Simulation summary

- K₂ZrSe₂S [C2/c]: HSE06 hybrid DFT calculated band-gap energy 2.36 eV
- Tl₂OsBr₄Cl₂ [C2/m]: r2SCAN+rVV10 shifted to the HSE06 gap refractive index n along [010] at λ = 589 nm 2.51, refractive index at 4° from [001] at a wavelength of 589 nm 2.52, refractive index n for 589 nm light polarised nearly normal to the b–c plane 2.58
- Sr2CuO2F2 [I4/mmm]: r2SCAN shifted to the HSE06 gap refractive index in the long-wavelength limit 1.99, electronic contribution to the dielectric constant 3.98, 589 nm refractive index 2.16, birefringence in the long-wavelength limit 0.483, birefringence value (Δn) at λ = 589 nm 0.698, direct optical absorption onset E_onset at 1 μm⁻¹ 3.25 eV
- CaGdPt₂ [P4/mmm]: r2SCAN meta-GGA Gd–Pt nearest-neighbor distance 2.97 Å, Ca–Pt nearest-neighbor distance 3.10 Å